thermal ALD Mo$_2$N from MoI$_4$ + NH$_3$ + H$_2$ (in that order) on Mo/N-terminated β-Mo$_2$N(001), doses: 10 Pa for 2 s then 100 Pa for 10 s then 100 Pa for 10 s, with 5 s purges; a mean-field microkinetic model on r2SCAN+rVV10//rev-vdW-DF2 (worse than guessing on published processes) (remark: this model missed its lab check; the model lacks some of a nitride's states, so a lack of growth may be false; growth from the precursor alone may be false; saturation is unsure, as dense layers rebuild the surface; self-limited growth, off the film's composition); net Mo GPC at 300 °C 0.22 atoms/nm²; net N GPC at 300 °C 0.22 atoms/nm²; net Mo GPC at 400 °C 5.7 atoms/nm²; net N GPC at 400 °C 5.7 atoms/nm²